| Crystal | Space group | Case | Theory | Result |
|---|---|---|---|---|
| tetragonal KAlTe2 | P42/m | +1.5% biaxial strain parallel to (001) | GGA-PBEsol | m_h* (harmonic average over directions) 0.871 mₑ; strain energy E_s 0.335 meV atom⁻¹; ⟨σ_∥⟩ (tension positive) 0.177 GPa |
| ScIn3AlN5 | Imm2 | - | GGA-PBEsol | m_h* (harmonic average over directions) 0.701 mₑ; VRH shear modulus G 55.23 GPa; polycrystalline Young's modulus (Hill) 147.4 GPa; ν (Hill average) 0.335; polycrystalline longitudinal elastic wave velocity v_l 6.229 km/s |